an interstitial O2 molecule in amorphous InGaZnO4 of low density (5.53 g/cm³), at a site beside a void where it rests at charge 0 as a triplet O2 molecule, with O bonded to no metal, and O bonded to no metal, Fermi level at the conduction band minimum, against O2 gas | HSE06 (relaxed in HSE06) (remark: a learned potential made the glass; not checked against measurements, and a related check on crystals missed; without dispersion; one site in one model) | E$_{f}$ (q = 0): 0.61 eV | E$_{f}$ (q = -1): 0.08 eV
GaAs (space group F-43m), S-on-As substitution at the Ga-core perfect 60° dislocation, Burgers vector 1/2⟨110⟩, line along ⟨110⟩, glide plane (111), core structure: glide set, with a 5/7 ring and a single period, one defect per 16.0 Å of line | HSE06 on r2SCAN geometries (remark: the same calculation in r2SCAN missed its lab check in Si; includes the potential of a charged line, which depends on the cell) | E$_{b}$ to the dislocation (q = +1, E$_{b}$ > 0 attractive): 0.38 eV
the aqueous equilibrium [CrO2Cl(OH)] ⇌ [CrO3Cl]⁻ + H⁺ | r2SCAN-D4/SMD//B3LYP-D4 with no outer waters and a literature proton hydration energy (remark: the same calculation in ωB97M-V/SMD missed its lab check; the method's mean absolute error on like measurements is 4.0 log units) | pKa value at 25 °C: -8.4
non-crystalline HfO$_{2}$ with 6.7 surface OH groups per square nanometer, reaction O-H* + HfCp(NMe2)3 → O-Hf(C5H5)(NMe2)2* + HNMe2 (HfCp(NMe2)3 = (cyclopentadienyl)tris(dimethylamido)hafnium) at a full inhibitor layer of butylamine (bound by BuNH2 + OH* → C4H10N* + H2O; 4.2 per nm²), 1.19 nm² cell, gas at 10 Pa | transition-state theory on HSE06-D3(BJ)//r2SCAN+rVV10 (remark: not checked against measurements; a higher saddle may lie on the way; from a constrained structure, not a true saddle; one patch of a glass that a learned potential made; the true top may be higher; with estimated vibrations) | base-10 logarithm of the unimolecular rate constant from the adsorbed state in s⁻¹ at 250 °C: -21.7
cyclo[CCCHCHCH] adsorbed on Mo(110) precovered with 10.7 O per nm², 1.12 nm² cell | rev-vdW-DF2 (remark: the layer has a lower arrangement that the search missed) | net atoms-in-molecules (AIM) charge of the adsorbate: -0.93 e | ΔWF on adsorption: -0.42 eV | highest-frequency harmonic mode of the adsorbate: 3142 1/cm
Si–C bond scission in SiF$_{3}$-CH$_{3}$, a molecular model of low-k organosilicate glass, via acidic hydrolysis with H$_{3}$O⁺ in water, 6 further explicit waters, etchant at 1 mol/L, associative path | LC-ωPBE-D3(BJ)/SMD//B3LYP-D4 (remark: this method missed its lab check; probably too high, as the hydronium must stay beside the bond) | relative Gibbs energy of the pre-reactive complex (25 °C, separated reactants as zero): 33.4 kJ mol⁻¹ | Gibbs energy of activation for TS1 measured from the separated reactants (Si-O formation and H transfer, 25 °C): 55.4 kJ mol⁻¹ | ΔG(INT) vs. separated reactants (adduct, 25 °C): 54.0 kJ mol⁻¹ | ΔG‡(TS2) with respect to the separated reactants for Si–C scission with H transfer at 25 °C: 154.9 kJ mol⁻¹ | G(product complex) − G(separated reactants) at 25 °C: -55.7 kJ mol⁻¹
Cl on S's site beside Cl on S's site in the same plane in free-standing monolayer 2H-WS2 | HSE06 (remark: a charge is only barely stable; such values missed their lab check) | (0/1-) charge transition level above the VBM: 2.28 eV | (0/1-) charge transition level below the CBM: 0.08 eV | (0/-1) charge transition level relative to the vacuum level: -3.83 eV
low-cristobalite SiO$_{2}$(101) with 4.9 single silanol groups per square nanometre, reaction O-Hf(NEtMe)3* + N2H4 → O-Hf(NEtMe)2(NHNH2)* + HNEtMe (co-reactant's ligand exchange; following O-H* + Hf(NEtMe)4 → O-Hf(NEtMe)3* + HNEtMe; the grafted Hf is bonded to one O and one OH of the surface), 1.63 nm² cell | RPBE//r2SCAN+rVV10 (remark: not checked against measurements) | adsorption energy prior to reaction, negative for binding: -0.25 eV | reaction energy at the most stable site found, from separated reactants to separated products: -0.45 eV
H-terminated Si(100)-(2×1) (one H per dimer atom), N atom (in C9H24HfN3; bonded to 2 C and Hf; one of 3 alike) of the adsorbed product of the step Si-H* + Hf(NEtMe)4 → Si-Hf(NEtMe)3* + HNEtMe, coverage 0.85 per nm² | PBEsol ΔSCF on r2SCAN+rVV10 geometries (remark: its lab check passed, but had no case like this; the product may have lower forms) | N 1s binding energy (referenced to the vacuum level of the adsorbate-free surface, calibrated to one measured line): 402.90 eV
Al (space group Fm-3m), migration of the fluorine interstitial, under 1 bar each of HF and H2, as if the solution stayed dilute and no compound formed | r2SCAN + harmonic transition-state theory (remark: not checked against measurements) | log10 permeability in atoms/(m·s) at 100 °C: 2.0 | log10 permeability in atoms/(m·s) at 400 °C: 9.2 | log10 permeability in atoms/(m·s) at 800 °C: 12.6
clean Ru(0001) surface, surface Ru atom (bonded to 9 Ru, and to Ge of the adsorbate; level with the adsorbate-free surface's top heavy atom; one of 3 alike) beside reacted GeCl4 (split into ClGe (on Ru) and 3 × Cl (on Ru)), coverage 0.99 per nm² | r2SCAN ΔSCF on r2SCAN+rVV10 geometries (remark: its lab check passed, but had no case like this; other products may be lower) | BE(Ru 3d5/2) relative to the Fermi edge with single-line experimental calibration: 279.56 eV | ruthenium 3d5/2 core-electron binding energy shift (ΔCEBE) from the same level in the substrate: -0.44 eV | initial-state component of the Ru 3d5/2 binding energy shift with respect to the substrate line: -0.40 eV | final-state relaxation term in BE(Ru 3d5/2) − BE(substrate Ru 3d5/2): -0.04 eV
body-centered cubic W(110) covered by a thin melt-quenched TaN overlayer, layer of 44 atoms per nm², mean of 2 samples, 114 Å² surface cell | r²SCAN (remark: a learned potential made the layer) | average W-N bonding distance, added atoms to substrate atoms: 2.14 Å | average W-Ta bonding distance, added atoms to substrate atoms: 3.01 Å